First-principles data

Calculations on cubic TlAuPdZr [F-43m] with r²SCAN yield a density of 13.05 g/cm³, a mean distance to the nearest neighbour of 2.915 Å, a lattice constant a of 6.731 Å and a mean distance from the Tl site to its 8 nearest neighbours of 2.915 Å. Calculations on tetragonal CH4N2S [P-421m] with r2SCAN+D3(BJ) yield a hole mass (harmonic mean over directions) of 2.242 m_e. With LDA, we obtain for trigonal IrSeF [P3m1] (remark: doubtful) a mean electron effective mass of 0.76 m_e. Calculations on tetragonal Mn4YBaP4 [P4/mmm] (pressure: 3 GPa) with PBEsol yield a bulk modulus of 109 GPa.